First-principles data

| Crystal | Case | Functional | Remark | Sc 2p XPS chemical shift vs. the equivalent site in the defect-free crystal [eV] | Sc 2p core-level binding energy shift relative to the average over Sc sites in the perfect crystal [eV] |
|---|---|---|---|---|---|
| C-type scandium oxide | Al substituting for Sc, charge 0, on the Sc site with 6 O at 2.12 Å, atom: Sc with 6 O at 2.11 to 2.13 Å, 4.9 Å from the defect | PBEsol ΔSCF on r2SCAN geometries | such values missed their lab check, which had only other elements | 0.03 | 0.09 |